DFT results

## MnAsS3, two-dimensional crystal
r2SCAN meta-GGA results
remark: not the ground state; doubtful: the result may owe much to the strain of another method's geometry
net spin moment: 0.55 μ_B/atom

## (110) CoPdNi surface (I4mm, no. 107), d_slab = 7.3 Å
DFT (PBEsol) results
DOS within ~0.2 eV of E_F: 1.233 states/eV per atom
electron spin polarization in an energy window around E_F: -73.94 %
largest on-site spin moment: 1.996 Bohr magnetons

## Si2N2O (Cmc21, no. 36), bismuth atom occupying a silicon lattice site, doped with 8.33% bismuth
DFT (PBE) results
unit-cell edge length a: 9.215 angstrom
b-axis lattice constant: 5.608 angstrom
c lattice constant: 4.971 angstrom
average bond length at the dopant site (4 nearest neighbors): 2.164 angstrom
lattice volume change on a per-atom basis: 4.552 %

## Ta4Cr3WN8 (P-6m2)
DFT (PBEsol) results
volume: 9.7 Å³ per atom

## Bi2Te3 (R-3m, no. 166), two-dimensional crystal, 3 monolayers
HSE06@PBE results
computed lowest direct bandgap: 0.722 eV
lab value: bulk Bi2Te3 (R-3m): smallest direct gap = 0.18 eV

## (010) InScAl2O6 surface (P21/c, no. 14), d_slab = 5.1 Å
PBE0 results
computed lowest direct bandgap: 4.508 eV

## Zr3VC4 (Pm-3m, no. 221)
DFT (PBEsol) results
unit-cell edge length a: 4.557 angstrom

## NaTaSO2 (P4/mmm, no. 123)
SevenNet-l3i5 (machine-learned potential) results
volume: 15.8 Å³ per atom

## (001) rock-salt SnTe surface (Fm-3m, no. 225), d_slab = 9.4 Å
DFT (PBEsol) results
ionization potential (IP): 4.12 eV

## HfSSe (P3m1, no. 156), two-dimensional crystal, 3 monolayers
MACE-MPA-0+D3(BJ) (machine-learned potential) results
cleaving energy: 0.44 J m⁻²

## Fe12Pt3Pd (I4/mmm, no. 139)
DFT (PBEsol) results
DOS within ~0.4 eV of E_F: 1.173 states/eV per atom
electron spin polarization in an energy window around E_F: -32.77 %
largest on-site spin moment: 2.657 Bohr magnetons

## NbWS4 (Pm, no. 6), two-dimensional crystal, 1L
PBE+D3(BJ) results
WF: 5.88 eV

## (100) FeCo2Ni2 surface (C2/m, no. 12), d_slab = 3.5 Å
DFT (PBEsol) results
net spin moment: 1.58 μ_B/atom

## (11-20) CuPt-ordered GaP0.5As0.5 surface, d_slab = 8.0 Å
DFT (PBE) results
mean nearest-neighbour distance: 2.388 angstrom
film thickness measured between the outermost atomic centers: 6.663 angstrom
shortest nearest-neighbor distance: 2.351 angstrom

## (0001) phenacite-type Ge3N4 surface, d_slab = 6.2 Å
PBE+D3 results
remark: doubtful: it includes the strain energy of another functional's geometry
E_surf: 2.00 J m⁻²

## ordered In0.5Ga0.5Se0.5Te0.5 (P3m1, no. 156), two-dimensional crystal, 3 monolayers
PET-MAD-S 1.6+D3(BJ) (machine-learned potential) results
cleaving energy: 0.30 J m⁻²